Calculated properties

## Si2C3 [R3m]
GFN1-xTB (tight binding) results
remark: doubtful: it relaxed to a cell whose proportions differ from the given one's by over 8%
density of states within about 0.2 eV of the Fermi energy: 0.122 states/eV per atom

## Sb2Se2Te, two-dimensional structure, isotropic in-plane strain of +1.6%
PBE+D3(BJ) results
electron effective mass: 0.11 mₑ

## W4SSe7 [P3m1], -3% uniaxial strain along [11-20]
PBE+D3(BJ) results
hole effective mass (harmonic mean over directions): 1.096 mₑ
strain energy: 12.12 meV per atom
uniaxial stress (+ tensile, − compressive): -6.803 GPa

## MoSSe [P6_3mc]
LDA+SOC results
cell volume per atom: 18 Å³/atom